Simulation summary

According to HSE06 on r2SCAN+rVV10 geometries, SnSSe stacked AbC BaC on a ZrSe2 layer, its Se side down and S side up (Se-Sn-S) (atomic planes listed from the bottom, A/B/C for anions, layers strained to share one in-plane unit cell) (remark: not checked against measurements) has a valence-band maximum (VBM) at Γ vs. vacuum above the slab of -6.467 eV, a proportion of the valence-band-edge state localised in layer 1 from the bottom of 99 %, a proportion of the valence-band-edge state localised in layer 2 from the bottom of 1 %, a CBM at M vs. vacuum (top surface) of -5.454 eV, a fraction of the CBM state localized on layer 1 from the bottom of 78 % and a fraction of the CBM state localized on layer 2 from the bottom of 22 %. At the optB86b-vdW level, ZrSSe stacked AbC BaC on a ZrSe2 layer, its Se side down and S side up (Se-Zr-S) (atomic planes listed from the bottom, A/B/C for anions, layers strained to share one in-plane unit cell) (remark: not checked against measurements) shows a valence band edge referenced to the upper vacuum level of -5.676 eV and a vacuum-aligned CBM (top-side vacuum reference) of -5.378 eV.